- TiMo3Se4Te4 [P3m1], neutral Te-on-Se antisite (site 4 of 4), 36-atom cell: HSE06 theoretical gap between filled and empty levels 0.029 eV
- monoclinic Ni1 S4 V2 (001) [C2/m, no. 12], 5.2 Å thick film: HSE06 theoretical band gap 0.0 eV
- Cd6ZnTe7 [R3m], neutral O interstitial, 42-atom cell, from the pure elements: vdW-DF2 (remark: doubtful: it includes the strain energy of another functional's geometry) formation energy -0.7 eV
- rhombohedral Cl6 Na2 Pd1 [R-3, no. 148], 2D form, 3 ML: HSE06+D3 theoretical band gap 3.0 eV
- zinc-blende HgS, Pd_Hg center, 1 out of 16: MACE-MPA-0 (machine-learned potential) substitution energy 0.8 eV
- trigonal Ag2 Sr1 Te2 (11-20) [P-3m1, no. 164], 6.9 Å thick film: r2SCAN+rVV10 electron affinity 2.8 eV
- monoclinic Al1 Sn2 Zr5 [C2/c, no. 15], neutral Zr_i center, supercell of 32 atoms: r2SCAN largest shift of a host atom 0.802 Å
- rhombohedral O8 P1 Sr3 V1 [R3m, no. 160]: r2SCAN volume 13 Å³/atom
- tetragonal Ga2 N1 Y4 (001) [I4/mmm, no. 139], 7.4 Å thick film: r2SCAN mean distance to the nearest neighbour 2.566 Å, distance between the film's outermost nuclei 4.808 Å, shortest distance between two atoms 2.320 Å
- Au2BrI, S substituting for I in a sheet, 1 in 9: r2SCAN theoretical widest gap near the Fermi level 2.039 eV, theoretical gap between filled and empty levels 0.085 eV
- cubic Cu1 Mg1 Pt1 Sc1 [F-43m, no. 216], Pd_Pt center, 1 out of 8: HSE06 density of states within about 0.4 eV of the Fermi level 0.474 states/eV per atom
- rhombohedral La1 Ti2 Zn9 [R-3m, no. 166]: r2SCAN+rVV10 (remark: doubtful: it includes the strain energy of another functional's geometry) formation energy -0.3 eV/atom
- monoclinic Ir1 Li2 Na2 O4 (001) [C2/m, no. 12], 12.0 Å thick film: PBEsol ionization energy 2.6 eV
- RuGaF6 [R-3], neutral Ga-on-Ru antisite, 32-atom cell: B3LYP (remark: doubtful) theoretical widest gap near the Fermi level 2.869 eV
- LaAu2Ge2 [P4/nmm]: HSE06 density of states within about 0.4 eV of the Fermi level 0.282 states/eV per atom
- tetragonal As4 Be1 Sn2 Zn1 [I-4, no. 82]: B1WC theoretical widest gap near the Fermi level 1.153 eV, theoretical gap between filled and empty levels 1.153 eV
- triclinic Mo3 Os2 Te8 W1 [P1, no. 1]: r2SCAN volume 26 Å³/atom
- hexagonal Cu1 Sc3 Si2 Zn3 (10-10) [P-62m, no. 189], 22.1 Å thick film: PBEsol work function 3.5 eV
- CrOCl, N substituting for O in a sheet, 25% N: LAK net spin moment of the cell 11 μB, largest spin moment on one atom 2.809 μB
- cubic In2 O1 Sc6 (111) [Fm-3m, no. 225], 10.3 Å thick film: HSE06 work function 3.9 eV
- tetragonal Al5 Co4 Ru1 (110) [P4/mmm, no. 123], 8.1 Å thick film: r2SCAN work function 4.9 eV
- orthorhombic Cs2 S2 Se1 [Cmc2_1, no. 36]: mBEEF theoretical widest gap near the Fermi level 1.776 eV, theoretical gap between filled and empty levels 1.776 eV
- tetragonal Ca1 Ge4 In2 Ir4 (001) [I-42m, no. 121], 13.1 Å thick film: PET-OMAD-S (machine-learned potential) surface energy 1.6 J/m2
- Mg2Pd3Zn4 [C2/m], (010) surface, 7.8 Å film: MS-PBEl (remark: doubtful: it includes the strain energy of another functional's geometry) surface energy 1.3 J/m2